Calculations on an unsupported 6-cation-layer HfO2 (001) slab cleaved from the monoclinic P21/c phase (2×1 surface cell, unpassivated surfaces, 2 Sc_Hf and 1 V_O per 53 Å² supercell, dopants in the central layers of the slab) with one-shot HSE06 on r²SCAN+rVV10 orbitals and geometries (remark: not checked against measurements; the k-mesh can miss a band edge) yield an ionization energy of the surface with the higher vacuum level of 8.18 eV, an IP (surface with the lower vacuum level) of 7.70 eV, an EA (higher-vacuum-level surface) of 3.28 eV, a χ (surface with lower E_vac) of 2.80 eV and a theoretical bandgap energy (counting any surface states) of 4.90 eV.